Simulation summary

Q: What does HSE06 on r2SCAN+rVV10 geometries give for a substrate-free HfO2 film with a thickness of 8 cation layers, cut parallel to the (101) plane of the polar Pca21 crystal (Ps along c, 1 × (NH2⁻ on the + face, H⁺ on the − face) adsorbed per cell of area 36 Å²) (remark: not checked against measurements; the bare film is only metastable)?
A: The energy change from the bare film (per pair of charges put on the faces, taking up NH3, negative if favorable) is -2.417 eV.

Q: What does LDA on r2SCAN+rVV10 geometries give for a substrate-free ZrO2 film with a thickness of 8 cation layers, cut parallel to the (101) plane of the polar Pca21 crystal ([001] polar axis, fluorine replacing oxygen 2 for 1, 1 O replaced per 37 Å² on each face, face polarity from the unrelaxed cut) (remark: not checked against measurements; the film left that phase as it relaxed, and what it became depends on the search; the bare film is only metastable)?
A: The energy change from the bare film (per O replaced by 2 F, taking up HF and giving off H2O, negative if favorable) is -3.699 eV.

Task: estimate the LDA on r2SCAN+rVV10 geometries result for a free-standing (101) film of 12 cation layers cut from polar orthorhombic (Pca21) Hf0.5Zr0.5O2 (polar axis c, Hf and Zr in alternate planes, with 3 H2O taken up on each face and 1 × (H⁺ taken off on the positive face and H⁺ added on the negative face) per 37 Å² cell) (remark: not checked against measurements; the bare film is only metastable).
Answer: energy change from the bare film (per cell, taking up H2O, negative if favorable) -12.009 eV